* Mg2HgZnTe4 [Pmm2]: r²SCAN+rVV10 calculated Eg (direct) 1.424 eV